Computed values

We ran transition-state theory on optB88-vdW//r2SCAN+rVV10 on tricarbonyl(2,3-dimethylbutadiene)ruthenium adsorbed on bare a-HfO2 (1.19 nm² supercell) (remark: not checked against measurements; one patch of a glass that a learned potential made) and found that its Arrhenius activation energy of molecular desorption at 250 °C is 1.19 eV, its log10 of the rate constant for non-dissociative desorption in s⁻¹ at 150 °C is 4.5, its log10 of the rate constant for non-dissociative desorption in s⁻¹ at 250 °C is 7.3, its log10 of the rate constant for non-dissociative desorption in s⁻¹ at 350 °C is 9.1 and its log10 of the rate constant for non-dissociative desorption in s⁻¹ at 450 °C is 10.4.
We ran transition-state theory on optB88-vdW//r2SCAN+rVV10 on bis(acetylacetonato)dicarbonylruthenium adsorbed on a full inhibitor layer of bis(dimethylamino)dimethylsilane (bound by SiMe2(NMe2)2 → SiC6H17N2* + ½ H2; 1.9 per nm²), less one molecule per cell, on clean (0001) facet of Ru (1.57 nm² supercell) (remark: not checked against measurements; with estimated vibrations) and found that its Arrhenius activation energy of molecular desorption at 250 °C is 2.42 eV, its log10 of the rate constant for non-dissociative desorption in s⁻¹ at 150 °C is -8.4, its log10 of the rate constant for non-dissociative desorption in s⁻¹ at 250 °C is -2.9 and its log10 of the rate constant for non-dissociative desorption in s⁻¹ at 350 °C is 0.8.
We ran transition-state theory on optB88-vdW//r2SCAN+rVV10 on bis(acetylacetonato)dioxomolybdenum adsorbed on clean (111) facet of Cu (1.48 nm² supercell) (remark: not checked against measurements) and found that its Arrhenius activation energy of molecular desorption at 250 °C is 1.56 eV, its log10 of the rate constant for non-dissociative desorption in s⁻¹ at 150 °C is 0.6, its log10 of the rate constant for non-dissociative desorption in s⁻¹ at 250 °C is 4.2, its log10 of the rate constant for non-dissociative desorption in s⁻¹ at 350 °C is 6.6 and its log10 of the rate constant for non-dissociative desorption in s⁻¹ at 450 °C is 8.3.
We ran transition-state theory on rev-vdW-DF2//r2SCAN+rVV10 on HfCl4 adsorbed on a full inhibitor layer of 1,2-ethanedithiol (bound by ethanedithiol → C2H5S2* + ½ H2; 3.4 per nm²), less one molecule per cell, on clean (110) facet of W (1.48 nm² supercell) (remark: not checked against measurements; with estimated vibrations) and found that its Arrhenius activation energy of molecular desorption at 250 °C is 2.27 eV, its log10 of the rate constant for non-dissociative desorption in s⁻¹ at 150 °C is -8.8, its log10 of the rate constant for non-dissociative desorption in s⁻¹ at 250 °C is -3.6 and its log10 of the rate constant for non-dissociative desorption in s⁻¹ at 350 °C is -0.1.
We ran transition-state theory on r2SCAN+rVV10 on MoO2Cl2 adsorbed on a full inhibitor layer of aniline (bound by aniline → C6H6N* + H*; 2.7 per nm²) on clean NiSi(010) (Pnma setting, b the shortest axis) (1.13 nm² supercell) (remark: not checked against measurements; the slab has a lower form; with estimated vibrations) and found that its Arrhenius activation energy of molecular desorption at 400 °C is 3.02 eV, its lg(A/s⁻¹) for desorption of the undissociated molecule, T = 400 °C is 18.2, its log10 of the rate constant for non-dissociative desorption in s⁻¹ at 250 °C is -10.9, its log10 of the rate constant for non-dissociative desorption in s⁻¹ at 400 °C is -4.4 and its log10 of the rate constant for non-dissociative desorption in s⁻¹ at 550 °C is -0.3.
We ran transition-state theory on r2SCAN+rVV10 on tetrakis(dimethylamido)hafnium adsorbed on a full inhibitor layer of bis(dimethylamino)dimethylsilane (bound by SiMe2(NMe2)2 + H* → SiC4H12N* + C2H7N; 1.9 per nm²) on disordered RuO2 layer on Ru(0001), with 3.8 OH per nm² (a model of ruthenium's native oxide) (1.57 nm² cell) (remark: not checked against measurements; a surface atom is drawn up, over an unknown barrier; one patch of a glass that a learned potential made; with estimated vibrations) and found that its Arrhenius activation energy of molecular desorption at 250 °C is 1.02 eV, its lg(A/s⁻¹) for desorption of the undissociated molecule, T = 250 °C is 22.2, its log10 of the rate constant for non-dissociative desorption in s⁻¹ at 150 °C is 10.0 and its log10 of the rate constant for non-dissociative desorption in s⁻¹ at 250 °C is 12.4.
When tris(dimethylamino)silane adsorbed on a full inhibitor layer of (dimethylamino)trimethylsilane (bound by SiMe3(NMe2) + H* → SiC3H9* + C2H7N; 0.7 per nm²) on model SiOCH: methylated a-SiO2, 2.8 Si-CH3 nm⁻², 1.4 OH nm⁻² (1.45 nm² supercell) is calculated with transition-state theory on r2SCAN+rVV10 (remark: not checked against measurements; one patch of a glass that a learned potential made; the slab may have a lower form; with estimated vibrations), the Arrhenius activation energy of molecular desorption at 250 °C is 0.62 eV, the lg(A/s⁻¹) for desorption of the undissociated molecule, T = 250 °C is 18.3, the log10 of the rate constant for non-dissociative desorption in s⁻¹ at 150 °C is 10.9 and the log10 of the rate constant for non-dissociative desorption in s⁻¹ at 250 °C is 12.3.
When MoCl5 adsorbed on a full inhibitor layer of octylphosphonic acid (bound by OctPO3H2 → PC8H18O3* + ½ H2; 5.9 per nm²) on clean (110) facet of Mo (1.54 nm² supercell) is calculated with transition-state theory on optB88-vdW//r2SCAN+rVV10 (remark: not checked against measurements; the adsorbed precursor is ionized, so this holds only at about one per cell; with estimated vibrations), the Arrhenius activation energy of molecular desorption at 400 °C is 1.10 eV, the log10 of the rate constant for non-dissociative desorption in s⁻¹ at 250 °C is 6.2, the log10 of the rate constant for non-dissociative desorption in s⁻¹ at 400 °C is 8.6 and the log10 of the rate constant for non-dissociative desorption in s⁻¹ at 550 °C is 10.1.
When MoO2Cl2 adsorbed on a full inhibitor layer of butanethiol (bound by BuSH → C4H9S* + ½ H2; 5.7 per nm²), less one molecule per cell, on clean (111) facet of Ir (1.59 nm² supercell) is calculated with transition-state theory on r2SCAN+rVV10 (remark: not checked against measurements; the adsorbed precursor is ionized, so this holds only at about one per cell; with estimated vibrations), the Arrhenius activation energy of molecular desorption at 400 °C is 0.96 eV, the lg(A/s⁻¹) for desorption of the undissociated molecule, T = 400 °C is 16.4, the log10 of the rate constant for non-dissociative desorption in s⁻¹ at 250 °C is 7.2, the log10 of the rate constant for non-dissociative desorption in s⁻¹ at 400 °C is 9.3 and the log10 of the rate constant for non-dissociative desorption in s⁻¹ at 550 °C is 10.5.
We ran transition-state theory on ωB97M-V//r2SCAN+rVV10 on tetrakis(ethylmethylamido)hafnium adsorbed on amorphous Al2O3 with 7.2 F per nm² (2.22 nm² cell) (remark: not checked against measurements; includes a rearrangement of the surface; one patch of a glass that a learned potential made; the slab has a lower form) and found that its Arrhenius activation energy of molecular desorption at 250 °C is 3.14 eV, its log10 of the rate constant for non-dissociative desorption in s⁻¹ at 150 °C is -13.1, its log10 of the rate constant for non-dissociative desorption in s⁻¹ at 250 °C is -6.0, its log10 of the rate constant for non-dissociative desorption in s⁻¹ at 350 °C is -1.1 and its log10 of the rate constant for non-dissociative desorption in s⁻¹ at 450 °C is 2.4.
We ran transition-state theory on HSE06-D3(BJ)//r2SCAN+rVV10 on bis(ethylcyclopentadienyl)ruthenium adsorbed on hydroxylated rutile SnO2(110), with 4.7 terminal OH and 4.7 bridging OH per nm² (1.29 nm² supercell) (remark: not checked against measurements; an electron probably moves on adsorption; sensitive to the slab's thickness) and found that its Arrhenius activation energy of molecular desorption at 250 °C is 0.80 eV, its log10 of the rate constant for non-dissociative desorption in s⁻¹ at 150 °C is 7.8, its log10 of the rate constant for non-dissociative desorption in s⁻¹ at 250 °C is 9.6, its log10 of the rate constant for non-dissociative desorption in s⁻¹ at 350 °C is 10.8 and its log10 of the rate constant for non-dissociative desorption in s⁻¹ at 450 °C is 11.7.
We ran transition-state theory on rev-vdW-DF2//r2SCAN+rVV10 on tetrakis(dimethylamido)hafnium adsorbed on a full inhibitor layer of butylphosphonic acid (bound by BuPO3H2 → PC4H10O3* + H*; 2.8 per nm²), less one molecule per cell, on w-CoO(0001) with a bridging OH density of 5.7 × 10¹⁴ cm⁻² (Co native oxide model) (1.40 nm² supercell) (remark: not checked against measurements; this method nearly closes the oxide's gap; with estimated vibrations) and found that its Arrhenius activation energy of molecular desorption at 250 °C is 0.97 eV, its log10 of the rate constant for non-dissociative desorption in s⁻¹ at 150 °C is 10.7 and its log10 of the rate constant for non-dissociative desorption in s⁻¹ at 250 °C is 13.0.
When tricarbonyl(trimethylenemethane)ruthenium adsorbed on a full inhibitor layer of CF3C2H4SH (bound by CF3C2H4SH → C3H4SF3* + ½ H2; 5.6 per nm²), less one molecule per cell, on bare TiN(100) (1.78 nm² cell) is calculated with transition-state theory on r2SCAN+rVV10 (remark: not checked against measurements; its electronic state is in doubt; with estimated vibrations), the Arrhenius activation energy of molecular desorption at 250 °C is 0.53 eV, the lg(A/s⁻¹) for desorption of the undissociated molecule, T = 250 °C is 17.6, the log10 of the rate constant for non-dissociative desorption in s⁻¹ at 150 °C is 11.3 and the log10 of the rate constant for non-dissociative desorption in s⁻¹ at 250 °C is 12.5.
When RuO4 adsorbed on Si(110) slab with one H adsorbed on each Si atom of the top layer (1.25 nm² supercell) is calculated with transition-state theory on HSE06-D3(BJ)//r2SCAN+rVV10 (remark: not checked against measurements; a lower, reacted state exists; an electron probably moves on adsorption), the Arrhenius activation energy of molecular desorption at 250 °C is 0.25 eV, the log10 of the rate constant for non-dissociative desorption in s⁻¹ at 150 °C is 11.8, the log10 of the rate constant for non-dissociative desorption in s⁻¹ at 250 °C is 12.4, the log10 of the rate constant for non-dissociative desorption in s⁻¹ at 350 °C is 12.8 and the log10 of the rate constant for non-dissociative desorption in s⁻¹ at 450 °C is 13.0.
When bis(acetylacetonato)dioxomolybdenum adsorbed on clean c-TaN(100), distorted (1.54 nm² supercell) is calculated with transition-state theory on rev-vdW-DF2//r2SCAN+rVV10 (remark: not checked against measurements; a structure isn't fully relaxed; crowded by its periodic images; its electronic state is in doubt; the adsorbed molecule has a nearly broken bond; the ideal slab's distortion is peculiar to this cell), the Arrhenius activation energy of molecular desorption at 250 °C is 7.10 eV, the log10 of the rate constant for non-dissociative desorption in s⁻¹ at 150 °C is -60.9, the log10 of the rate constant for non-dissociative desorption in s⁻¹ at 250 °C is -44.7, the log10 of the rate constant for non-dissociative desorption in s⁻¹ at 350 °C is -33.8 and the log10 of the rate constant for non-dissociative desorption in s⁻¹ at 450 °C is -25.9.